DFT results

At the ωB97X-D3(BJ) level, the product complex for the gas-phase ligand-exchange reaction ReCl5 + SiH2Cl2 → ReHCl4 + SiHCl3 (triplet spin state) shows a rhenium–chlorine distance for the bond that the reaction cleaves of 2.72 Å, a Re-Cl Mayer bond order (bond broken by the reaction) of 0.33, a silicon–hydrogen distance for the bond that the reaction cleaves of 3.72 Å, a Si-H Mayer bond order (bond broken by the reaction) of 0.00, a Re–H distance (bond formed in the reaction) of 1.63 Å and a Re-H Mayer bond order (bond formed by the reaction) of 0.92. At the ωB97X-D3(BJ) level, the ligand redistribution ReF6(g) + SiH2Cl2(g) → ReClF5(g) + SiH2ClF(g) shows a distance between the newly bonded Re and Cl atoms in the first product of 2.24 Å, a Re-Cl Mayer BO (bond formed, product 1) of 1.22, a Hirshfeld partial charge on the Re atom of the first product of 0.84 e, a newly formed Si–F bond distance in product 2 of 1.59 Å, a Mayer's bond order for the new silicon-fluorine bond in the second-listed product of 1.11 and a Hirshfeld charge at the Si center of the second product of 0.44 e.